DFT results

transition-state theory on rev-vdW-DF2//r2SCAN+rVV10 (no better than guessing on published processes) run on clean Cu(111) compared with amorphous SiO2 with an OH density of 4.1 nm⁻², initial uptake of (cyclopentadienyl)tris(dimethylamido)hafnium after the inhibitor butylphosphonic acid (100 Pa; a layer with a one-molecule gap in each cell wherever it stays), precursor pressure at the surface 10 Pa (remark: this method missed its lab check on sticking probabilities; first steps on ideal surfaces, not a film's selectivity; one patch of a glass that a learned potential made; the slab has a lower form; this approach missed its lab check on selectivity; uptake on Cu(111) is rough; uptake on SiO2 may be too high) finished: log10 of the uptake rate on Cu(111) over that on SiO2 (150 °C) = -25.9, log10 of the uptake rate on Cu(111) over that on SiO2 (250 °C) = -22.2, log10 of the uptake rate on Cu(111) over that on SiO2 (350 °C) = -19.6